Calculated properties

Task: estimate the r2SCAN meta-GGA result for a (310) slab of Sc₂CoIr₅B₂ (P4/mbm) (no spin).
Answer: surface energy per unit area 2.56 J m⁻²

Task: estimate the r2SCAN meta-GGA result for a (111) slab of V₂MoRe (Fm3̄m).
Answer: surface energy per unit area 3.52 J m⁻²